Simulation summary

Calculations on an O atom (of a hydroxyl; neighbours Zn at 2.12 Å (which has 3 O), In at 2.18 Å (5 O), In at 2.32 Å (5 O); H at 0.967 Å; 0.97 Å from the defect) at interstitial H (charge -1; as a hydroxyl; nearest metals In at 2.5 Å, Zn at 2.6 Å, In at 2.8 Å, Zn at 2.8 Å and Zn at 2.8 Å) in amorphous InGaZnO$_4$ with a low mass density of 4.75 g cm⁻³ with r²SCAN (remark: such values missed their lab check; a learned potential made the glass; metals trap two of the electrons, and in HSE06 such forms are almost never as stable as charge +1; includes a lasting rearrangement of the glass) yield a quadrupole coupling C_Q of ¹⁷O of -6.44 MHz and a field-gradient asymmetry η of 0.18.